Simulation summary

isolated W atom on Pt(111) precovered with 1/4 monolayer of N by DFT-PBEsol (remark: not checked against measurements; the adatom is metastable, as it's lower once it enters or rearranges the surface; it may sink or react before it hops; the added element's arrangement is assumed) → hopping barrier along the easiest diffusion direction 1.273 eV
a single B adatom on Cu(100) by RPBE (remark: the same calculation in r2SCAN+rVV10 missed its lab check on barriers; the search for paths was incomplete; a saddle lies slightly off the traced path) → hopping barrier along the easiest diffusion direction 0.492 eV
Pd adatom on Zr(0001) by RPBE (remark: the same calculation in r2SCAN+rVV10 missed its lab check on barriers; the program warned about an electronic state; the slab's magnetism may be an artefact) → hopping barrier along the easiest diffusion direction 0.222 eV